r2SCAN+rVV10 predicts that Co(0001) bonded to Li-terminated LiAlO2(101) has a vertical distance across the interface of 1.75 Å. r2SCAN+rVV10 gives monolayer MoSTe stacked on monolayer MoS2 an interfacial binding energy (Eb) of 18.25 meV Å⁻², a d_interlayer of 3.664 Å and an interfacial dipole of -0.158 eV. r2SCAN+rVV10 predicts that α-In2Se3 monolayer (tetrahedral In down) on a VS2 electrode has an unrelaxed work of separation W_sep of 0.260 J m⁻², an out-of-plane spacing between the 2D layer and the electrode of 3.325 Å, a work function Φ of the contact of 5.681 eV and a vacuum level change (sheet-covered minus bare surface) of 0.941 eV. r2SCAN+rVV10 with HSE06 band edges gives Ibam Ba2ZnAs2(010) on I4/mmm Ba3In2O6(001) a valence band offset ΔEv (positive if lower in the substrate) of 2.12 eV and a conduction band offset ΔEc (positive if lower in the substrate) of 1.12 eV. dielectric-dependent PBE0 predicts that amorphous La0.5Sc0.5O0.91N0.39/GaN (remark: a learned potential made the glass) has a calculated Eg (insulator) of 3.601 eV. r2SCAN+rVV10 gives the HfSiO4(110) (I41/amd)/NbN(100) (Fm-3m) interface (remark: this method missed its lab check) a static dielectric constant ε⊥ of the film perpendicular to its plane of 11.4. r2SCAN+rVV10 predicts that the Cu3Ge(100) (Pmmn)/VB(111) (Cmcm) interface has a work of separation per unit area of 3.18 J m⁻², a minimum atom–atom distance between film and substrate of 2.06 Å and a Φ(film) − Φ(substrate) of 0.19 eV. r2SCAN+rVV10 with HSE06 band edges gives Im-3m W(100) on Fm-3m TbN(100) (remark: this method failed a lab check: a barrier's change between two metals on one substrate; 4f levels left out) a Schottky barrier to the conduction band of -0.29 eV and a Schottky barrier to the valence band of 1.02 eV. r2SCAN+rVV10 with HSE06 band edges gives F-43m BeS(110) on F-43m AlP(110) a valence band offset ΔEv (positive if lower in the substrate) of -1.10 eV and a conduction band offset ΔEc (positive if lower in the substrate) of 0.71 eV. DFT-r2SCAN gives 3C-SiC(001) with a Rh2P overlayer an interface energy of 1.45 J m⁻². r2SCAN+rVV10 gives the Ru7B3(11-20) (P63mc)/Te3SeO8(001) (P-1) interface (remark: this method failed a lab check: work of separation) a work of separation per unit area of 1.82 J m⁻². r2SCAN+rVV10 predicts that monolayer GaGeTe stacked on monolayer phosphorene has an interfacial binding energy (Eb) of 16.02 meV Å⁻², a d_interlayer of 3.661 Å and an interfacial dipole of -0.147 eV. r2SCAN with hybrid band edges gives amorphous Al0.6Ca0.4O1.3/GaN (remark: a learned potential made the glass; this method failed a lab check: barrier for electrons) a conduction band offset (insulator minus the semiconductor) of 2.089 eV. DFT-r2SCAN predicts that amorphous Ga2Zn2O5/MoS2 monolayer (remark: a learned potential made the glass; this method failed its lab check) has a ρ (insulator) of 5.044 g/cm³ and an insulator's high-frequency relative permittivity ε∞ of 3.634. r2SCAN+rVV10 predicts that Au(001) bonded to WSi2(110) has an interface separation energy of 2.64 J m⁻², an interfacial work of adhesion (bounded above by 2γ of the metal) of 2.64 J m⁻² and a vertical distance across the interface of 2.10 Å. r2SCAN+rVV10 predicts that the LaScO3(100) (Pnma)/Ir(100) (Fm-3m) interface (remark: this method missed its lab check) has a static dielectric constant ε⊥ of the film perpendicular to its plane of 27.9.